Computed values

crystal	space group	case	method	remark	highest phonon wavenumber at q = 0 (without LO–TO splitting) [cm^-1]
Mn3Al2Sn	Cmmm	-	DFT (PBEsol)	without LO-TO splitting	348
MnFe2PtNi4	P4/mmm	-	DFT-LDA	without LO-TO splitting	285
Co5Al4Ge	P4/mmm	-	DFT (PBEsol)	without LO-TO splitting	405
C16H20S2	P-1	-	r2SCAN+D3(BJ)	without LO-TO splitting	3205
In3Al4As4P3	R3m	-	SevenNet-0 (machine-learned potential)	without LO-TO splitting	390
Mn2Fe3Pt5	P4/mmm	-	DFT (r2SCAN)	not the ground state; without LO-TO splitting	261
SrPbSCl2	P2/m	-	rVV10	without LO-TO splitting	223
Ga2AlPSe3	Cm	-	PET-MAD-S 1.6 (machine-learned potential)	without LO-TO splitting	418
Sb4S3	R-3m	-	rev-vdW-DF2	without LO-TO splitting	250
RhMn3Ag2	Pm	-	PET-OMat-S (machine-learned potential)	doubtful; without LO-TO splitting	210
Ag7Bi3	C2/m	-	DFT (PBEsol)	without LO-TO splitting	124
Cu3Se2	R32	-	HSEsol	without LO-TO splitting	217
ordered Si0.5Ge0.25Sn0.25	Pmm2	+4.5% (001) biaxial strain, out-of-plane dimension fixed	DFT (r2SCAN)	without LO-TO splitting	393
Hf2FeAl	P4/mmm	-	DFT (PBEsol)	without LO-TO splitting	278
K2MgBr2Cl2	I4/mmm	-	DFT (PBEsol)	without LO-TO splitting	299
CoRu2Sb	Fm-3m	-	SevenNet-0 (machine-learned potential)	without LO-TO splitting	145
Y2TiPd6	P6/mmm	-	MACE-MPA-0 (machine-learned potential)	without LO-TO splitting	233
LaPd5Al4	P4/mmm	-	DFT (PBEsol)	without LO-TO splitting	328
C10H8N2S	P-1	P = 1.5 GPa	rVV10	without LO-TO splitting	3155
CoPd2AuIn2	P-4m2	-	MACE-MPA-0 (machine-learned potential)	without LO-TO splitting	157
Mg3AsCl3	Pm	-	DFT (PBEsol)	without LO-TO splitting	360
S2As2O9	P21/c	-	rVV10	without LO-TO splitting	1207
CoPt3Al2	P4mm	-	MACE-MPA-0 (machine-learned potential)	without LO-TO splitting	267
Au2TaSe	R-3m	-	DFT (PBEsol)	without LO-TO splitting	152
Pd4Cu3Sn	I4/mmm	-	PET-MAD-S 1.6 (machine-learned potential)	without LO-TO splitting	194
C10H5ClF2As2OS	P-1	-	rVV10	without LO-TO splitting	3135
Li7Cu	Cmmm	-	PET-MAD-S 1.6 (machine-learned potential)	without LO-TO splitting	348
C18H10F2N2O4	P-1	P = 1 GPa	r2SCAN+D3(BJ)	without LO-TO splitting	3261
Pd9NiAg2	P4/mmm	-	PET-OMat-S (machine-learned potential)	without LO-TO splitting	212
TiNi7	P-6m2	-	EAM (force field)	without LO-TO splitting	368
RbVS2	R-3m	-	DFT (PBEsol)	without LO-TO splitting	300
Ca2UAs2O10	C2/m	-	DFT (PBEsol)	without LO-TO splitting	902